Computed values

Crystal & Space group & Case & Functional & max. displacement of host atoms [angstrom] \\
\hline
monoclinic ordered Sn$_{0.8}$Ge$_{0.2}$Te & C2/m & neutral O$_{i}$ defect, 30-site supercell & r²SCAN & 0.537 \\
monoclinic Sc$_{5}$In$_{2}$AlN$_{8}$ & P2/m & neutral H$_{i}$ defect, 32-site supercell & r²SCAN & 0.248 \\
monoclinic Ti$_{4}$CuSi$_{4}$ & C2/m & neutral Ti$_{i}$ defect, 27-site supercell & r²SCAN & 1.096 \\
triclinic Sr$_{2}$SbSnAs & P$\bar{1}$ & neutral Sr$_{Sb}$ defect, 30-site supercell & r²SCAN & 1.029 \\
rhombohedral RbCrSe$_{2}$ & R3m & neutral Cu$_{i}$ defect, 28-site supercell & r²SCAN & 0.147 \\
monoclinic SrPd$_{6}$In$_{6}$ & C2/m & neutral Pd$_{i}$ defect, 26-site supercell & r²SCAN & 0.725 \\
monoclinic ordered In$_{0.8}$Al$_{0.2}$As & Cm & neutral Li$_{i}$ defect, 30-site supercell & r²SCAN & 0.091 \\
cubic La$_{4}$Rh$_{3}$ & I$\bar{4}$3d & neutral La$_{i}$ defect, 28-site supercell & r²SCAN & 1.634 \\